{"compound": "stannous telluride (SnTe)", "space_group": "P6₃/mmc", "system": "B4-type starting model", "method": "DFT (PBEsol)", "50th-percentile optical transition energy [eV]": 1.427, "E − E(NiAs-type) [meV/atom]": 117.3}
{"compound": "tantalum nickel boride TaNi₂B₄", "space_group": "Immm", "method": "SOGGA", "mean density of states in a window of roughly ±0.2 eV centred on E_F [states/eV per atom]": 0.386}
{"compound": "TiOF", "space_group": "P41212", "system": "on the lattice of VOF", "method": "HSE03", "magnetic moment per atom [Bohr magnetons per atom]": 0.33}
{"compound": "TiGa₇ intermetallic", "space_group": "Fm3̄m", "system": "under biaxial strain of +0.5% in the (001) plane", "method": "HSE06 hybrid DFT", "volume [A^3/atom]": 16.9}
{"compound": "Ba2Nb5O9", "space_group": "P4/mmm", "system": "+3% biaxial strain in the (001) plane, other dimensions held", "method": "DFT (PBEsol)", "mean density of states in a window of roughly ±0.4 eV centred on E_F [states/eV per atom]": 0.219, "E_strain [meV/atom]": 34.34, "mean in-plane stress σ_∥ (positive = tensile) [GPa]": 12.90}
{"compound": "indium aluminum antimonide InAl₂Sb₃", "space_group": "Imm2", "method": "PET-OMat-S (machine-learned potential)", "ΔE_f [eV/atom]": -0.13}
{"compound": "orthorhombic Ti₃Sn", "system": "under biaxial strain of -4.5% in the (001) plane", "method": "DFT (PBEsol)", "mean density of states in a window of roughly ±0.2 eV centred on E_F [states/eV per atom]": 0.923, "E_strain [meV/atom]": 60.44, "mean in-plane stress σ_∥ (positive = tensile) [GPa]": -13.53}
{"compound": "Heusler FeCo2Ge", "space_group": "Fm-3m", "method": "SevenNet-0 (machine-learned potential)", "volume [A^3/atom]": 11.8}